compound  symmetry  case  method  remark  result
orthorhombic TiTaRu$_2$  Cmmm, no. 65  Fe substitutional on Ru (FeRu) (site 1 of 2), 1 of 12 replaced  r2SCAN meta-GGA  -  density of states within about 0.4 eV of the Fermi level 0.702 states/eV per atom; spin polarisation near the Fermi level 8.78 %; net spin moment of the cell 2.271 μB; largest spin moment on one atom 2.224 μB
monoclinic Pd$_4$Ag  C2/m, no. 12  In substitutional on Pd (InPd) (next to 4 Ag and 8 Pd), 1 of 28 replaced  MACE-MPA-0 (machine-learned potential)  -  substitution energy -1.58 eV
(101) tetragonal Ni$_8$P surface  I4/mmm, no. 139  9.4 Å slab  GGA-PBEsol  -  density of states within about 0.2 eV of the Fermi level 1.464 states/eV per atom; spin polarisation near the Fermi level -48.65 %; largest spin moment on one atom 0.422 μB
monoclinic ordered Si$_{0.5}$Sn$_{0.5}$  Cm, no. 8  Al substitutional on Sn (AlSn) (site 5 of 5), 1 of 15 replaced  r2SCAN meta-GGA  doubtful  substitution energy 0.16 eV
FeCoNi  -  (001) film, about 11 Å thick (on the ordered crystal's own axes)  GGA-PBEsol  -  calculated band gap 0.00 eV
(100) tetragonal Sr$_2$Sb surface  I4/mmm, no. 139  12.4 Å slab  WC  doubtful: it includes the strain energy of another functional's geometry  surface energy 0.67 J/m²
PtS  P42/m  Zr substituting for Pt (site 1 of 3), 1 in 16  HSE06 hybrid DFT  doubtful: it includes the strain energy of another functional's geometry  substitution energy -0.93 eV
hexagonal CaZn  P6$_3$/mmc, no. 194  Li substitutional on Zn (LiZn) (site 2 of 2), 1 of 16 replaced  HSE06 hybrid DFT  -  substitution energy 0.56 eV
orthorhombic HRhS$_2$  Pmn2$_1$, no. 31  two-dimensional crystal, number of layers: 1  HSE06+D3  -  calculated smallest direct gap 1.880 eV
(11-20) rhombohedral SrCu$_3$ surface  R-3m, no. 166  8.3 Å slab  HSE06 hybrid DFT  -  density of states within about 0.2 eV of the Fermi level 0.343 states/eV per atom
CaCuF6  R-3  neutral Cu vacancy, 32-atom cell  r2SCAN+D3(BJ)  -  density of states within about 0.4 eV of the Fermi level 0.202 states/eV per atom; spin polarisation near the Fermi level -96.45 %; net spin moment of the cell 1 μB; largest spin moment on one atom 0.657 μB
CrCo5As  P4/mmm  neutral Co-on-Cr antisite, 28-atom cell, from the pure elements  GGA-PBEsol  doubtful  defect formation energy 0.94 eV
(11-20) trigonal Ti$_2$TaMo$_3$ surface  P3m1, no. 156  9.1 Å slab  r2SCAN meta-GGA  -  work function 4.63 eV
tetragonal CaRu$_4$Sn$_6$  I-42m, no. 121  Bi substitutional on Sn (BiSn) (site 1 of 2), 1 of 18 replaced  HSE06 hybrid DFT  -  substitution energy 0.21 eV
trigonal BaSi$_2$  P-3m1, no. 164  Ta substitutional on Ba (TaBa), 16.7% Ta doping  rSCAN  -  density of states within about 0.4 eV of the Fermi level 0.413 states/eV per atom
hexagonal Sc$_2$Ru$_{12}$P$_7$  P-6, no. 174  -  HSE06 hybrid DFT  -  density of states within about 0.4 eV of the Fermi level 0.325 states/eV per atom
monoclinic Ge$_2$Si$_3$C$_3$  Pm, no. 6  Al substitutional on C (AlC) (site 1 of 3), 1 of 12 replaced  r2SCAN+SOC  -  density of states within about 0.4 eV of the Fermi level 0.092 states/eV per atom
LaAgCdP2  P3m1  neutral P vacancy (next to 3 Ag, 1 Cd and 3 La), 45-atom cell  r2SCAN meta-GGA  -  mean outward shift of the defect site's first shell of neighbours -0.015 Å; largest shift of a host atom 0.498 Å
Ag2CdSiS2Se2  C2  Mg substituting for Ag, 1 in 8  MACE-MPA-0 (machine-learned potential)  -  substitution energy -1.65 eV
InAl3As2Sb2  Cm  -  PBEsol+D3(BJ)  -  hole mass (harmonic mean over directions) 0.161 m_e
CaCu2Al  R-3m  neutral Cu interstitial, 32-atom cell, from the pure elements  HSE06 hybrid DFT  doubtful: it includes the strain energy of another functional's geometry  defect formation energy 0.70 eV
monoclinic ordered In$_{1.5}$Ga$_{4.5}$Al$_6$GeAs$_{11}$  Cm, no. 8  distant pair  r2SCAN meta-GGA  -  lattice constant a 7.019 Å; lattice constant b 12.16 Å; lattice constant c 26.60 Å; shortest distance between the two Ge atoms 6.918 Å
Mo3VS6Se2  Cm  neutral Mo vacancy (next to 2 S and 4 Se), 24-atom cell  mBEEF  doubtful: the cell, or its vacuum, may be too small for this result  density of states within about 0.4 eV of the Fermi level 0.390 states/eV per atom
tetragonal Nd$_2$Ru$_2$O$_7$  I4$_1$/amd, no. 141  N substitutional on O (NO) (next to 4 Nd), 1 of 28 replaced  GGA-PBEsol  -  lattice constant a 7.213 Å; lattice constant c 10.20 Å; mean distance from the doped site to its 4 nearest neighbours 2.183 Å; change in volume per atom -0.144 %
cubic MnNiSn  F-43m, no. 216  -  MS-B86bl  -  density of states within about 0.2 eV of the Fermi level 0.657 states/eV per atom; mean Fermi velocity 5.272 10⁵ m/s; spin polarisation near the Fermi level -18.81 %; largest spin moment on one atom 3.826 μB
La5Pt2  C2/c  (001) surface, 7.2 Å film  GGA-PBEsol  -  density of states within about 0.2 eV of the Fermi level 1.179 states/eV per atom
triclinic LiCdInTe$_2$Se  P1, no. 1  -  HSE06 hybrid DFT  -  elastic Debye temperature 174.9 K
monoclinic Ca$_4$O$_3$F$_2$  C2/m, no. 12  -  GGA-PBEsol  -  lowest optical phonon at the zone centre (negative if imaginary) 129.3 cm⁻¹
(11-20) rhombohedral SrNiCuSi surface  R3m, no. 160  6.1 Å slab  DFT-LDA  -  calculated band gap 0.00 eV
tetragonal Zr$_2$AgAl$_2$  P4/mbm, no. 127  -  r2SCAN+rVV10  -  density of states within about 0.4 eV of the Fermi level 0.455 states/eV per atom
(100) monoclinic La$_2$PtGa surface  P2$_1$/m, no. 11  17.1 Å slab  r2SCAN+SOC  -  work function 3.16 eV
(11-20) trigonal CsLiHgF$_6$ surface  P312, no. 149  8.2 Å slab  r2SCAN meta-GGA  doubtful: the cells may differ in a second way, such as a distortion that only some of them made, so their differences needn't come from the stated change  surface energy 0.16 J/m²